NbHfCN (R3m, #160), (112̄0) surface, d_slab = 6.3 Å
functional: DFT-LDA
surface energy γ: 3.42 J/m^2

Bi₂Sn₂Ni₃ (C2/m, #12)
functional: PET-OMat-S (machine-learned potential)
formation enthalpy: -0.07 eV per atom

SnTiSr₂O₆ (P4/mmm, #123)
functional: rigid-ion Morse (force field)
volume per atom: 12.8 Å^3/atom

CrB-type calcium monosilicide, (001) surface, d_slab = 7.8 Å
functional: optB88-vdW
D(E) averaged from about 0.2 eV below to about 0.2 eV above EF: 0.505 states/eV per atom

In₃Al₃AsP₂Bi₃ (Cm, #8)
functional: PET-OMat-S+D3(BJ) (machine-learned potential)
G_VRH: 24.58 GPa
Young's modulus E in the Hill approximation: 63.30 GPa
highest Γ-point phonon frequency of the simulation cell: 407.5 cm^-1
formation energy referenced to the R3m phases of InAlAsBi and InAlPBi: -0.453 meV per atom
VRH Poisson's ratio: 0.288
polycrystalline longitudinal elastic wave velocity vl: 3.825 km s⁻¹

triclinic Al₁₁Mn₄, Co substituting for Mn (site 1 of 2), 1 in every 8 substituted
functional: DFT (PBE)
cell parameter a: 5.039 angstrom
cell parameter along the b axis: 5.021 angstrom
lattice constant c: 8.750 angstrom
average bond length at the dopant site (10 nearest neighbors): 2.617 angstrom
change in average atomic volume: -0.415 %

Ge₃BrI₅ (P3m1, #156), In substituting for Ge (site 2 of 3), 8.33% In-doped
functional: HSEsol
calculated largest energy gap near the Fermi level: 0.784 eV
calculated HOMO-LUMO gap: 0.000 eV

LiCl (P63mc), (10-10) surface, 13.6 Å film
functional: r2SCAN meta-GGA
valence band maximum below the vacuum level: 7.83 eV

SnTiS₄ (P2/m, #10)
functional: r2SCAN meta-GGA
D(E) averaged from about 0.4 eV below to about 0.4 eV above EF: 0.135 states/eV per atom

CuPt-ordered Ga₀.₅Al₀.₅As, (112̄0) surface, d_slab = 4.0 Å
functional: DFT (PBEsol)
surface energy γ: 0.62 J/m^2

GaInPAs (Pmm2, #25)
functional: PET-MAD-S 1.6+D3(BJ) (machine-learned potential)
volume per atom: 23.8 Å^3/atom

Sn₂GeSi₃N₈ (Pm, #6)
functional: PET-OMat-S (machine-learned potential)
formation enthalpy: -0.42 eV per atom

aluminium antimonide, (112̄0)-oriented film, ca. 11 Å thick
functional: HSE06 hybrid DFT
valence band maximum below the vacuum level: 5.42 eV

rock-salt InN (Fm-3m)
functional: LDA (VWN)
remark: doubtful
D(E) averaged from about 0.2 eV below to about 0.2 eV above EF: 0.031 states/eV per atom

ZrGeSi4N8 (Pm)
functional: DFT (PBE)
highest Γ-point phonon frequency of the simulation cell: 1058 cm^-1

Zr₂CSn MAX phase (P6₃/mmc, #194), (112̄0) surface, d_slab = 6.7 Å
functional: r2SCAN meta-GGA
remark: doubtful: it includes the strain energy of another functional's geometry
surface energy γ: 2.01 J/m^2

chromium silicon tritelluride (R3̄, #148), 2D slab, 2-layer
functional: PBE+D3(BJ)
energy of cleavage: 0.45 J/m^2

CaKCO₃F (P6̄m2, #187), (112̄0) surface, d_slab = 10.3 Å
functional: DFT (PBE)
electron affinity χ: 1.71 eV

PtCoSi₂ (Pmc2₁, #26), Au substituting for Pt, 12.5% Au-doped
functional: r2SCAN meta-GGA
D(E) averaged from about 0.4 eV below to about 0.4 eV above EF: 0.225 states/eV per atom

BiLaOSe₂ (P4/nmm, #129), (101) surface, d_slab = 7.9 Å
functional: DFT (PBEsol)
valence band maximum below the vacuum level: 4.24 eV

HfTiS3Se (P3m1), neutral S vacancy (site 2 of 3), 24-atom cell
functional: PBE+D3(BJ)
mean outward relaxation of the nearest neighbours around the defect: 0.036 angstrom
largest displacement of a host atom: 0.038 angstrom

Cu₄CoIrMoW (Amm2, #38)
functional: r2SCAN meta-GGA
mean interatomic distance between copper and its 12 nearest neighbouring atoms: 2.639 angstrom

InAuTe₂ (P3m1, #156), (112̄0) surface, d_slab = 6.9 Å
functional: DFT (PBE)
calculated Eg: 0.84 eV

Al₂NiPt (I4/mmm, #139), (100) surface, d_slab = 8.3 Å
functional: r2SCAN meta-GGA
surface energy γ: 1.44 J/m^2